monoclinic RbK3Np2Te6 (C2/m) was studied in r2SCAN+rVV10, where its density-of-states mass of conduction electrons equals 13 m_0, its conduction band effective density of states Nc at 300 K equals 1.1e+21 cm⁻³, its spacing of the two lowest conduction bands in the spin channel of the CBM equals 0.09 eV, its hole effective mass mp* equals 1.3 m_0, its valence band DOS mass equals 2.8 m_0 and its effective density of states for holes at T = 300 K equals 1.2e+20 cm⁻³.

monoclinic Pr3ReO8 (P21/c) was studied in r2SCAN shifted to the HSE06 gap (remark: 4f levels left out), where its photon energy hν at the 1 per micron onset of direct absorption equals 3.17 eV, its calculated absorption onset energy minus bandgap equals 0.08 eV, its photon energy hν at the 10 per micron onset of direct absorption equals 3.44 eV, its absorption coefficient at 589 nm from direct transitions equals 0.00 per μm and its photovoltaic efficiency limit of a 0.5 μm film from direct optical transitions equals 2.8 %.